Simulation summary

PBEsol run on α-alumina, zinc atom occupying an aluminum lattice site (Zn_Al), charge -1 finished: Zn–O distance to the 3 nearest O neighbors = 1.94 Å, radial force constant k_r between Zn and each of its 3 nearest O neighbours = 7.7 eV/Å², Zn–O distance (4th to 6th nearest O atoms) = 2.19 Å, Zn–O stretching force constant for the 4th to 6th nearest O atoms = 1.0 eV/Å²
HSE06 run on cubic indium oxide, zinc atom occupying an indium lattice site (Zn_In), C2-symmetric In site, charge -1 finished: Zn–O distance to the 2 nearest O neighbors = 2.09 Å, radial force constant k_r between Zn and each of its 2 nearest O neighbours = 1.9 eV/Å², d(Zn–O) for the 3rd–4th nearest O atoms = 2.22 Å, radial force constant per pair for the 3rd to 4th shortest Zn–O distances = -0.3 eV/Å², Zn–O distance (5th to 6th nearest O atoms) = 2.25 Å, Zn–O stretching force constant for the 5th to 6th nearest O atoms = -0.2 eV/Å²
HSE06 run on wurtzite BeO (P63mc), Zn on Be's site, neutral finished: Zn–O distance to the 3 nearest O neighbors = 1.87 Å, radial force constant k_r between Zn and each of its 3 nearest O neighbours = 13.0 eV/Å², 4th shortest Zn–O interatomic distance = 1.87 Å, Zn–O stretching force constant for the 4th nearest O atom = 12.0 eV/Å²
r2SCAN run on rock-salt magnesium oxide, zinc interstitial (Znᵢ), charge +2 finished: Zn–O distance to the 4 nearest O neighbors = 1.88 Å, radial force constant k_r between Zn and each of its 4 nearest O neighbours = 12.8 eV/Å², Zn–Mg distance to the 4 nearest Mg neighbors = 2.26 Å, radial force constant k_r between Zn and each of its 4 nearest Mg neighbours = 8.8 eV/Å²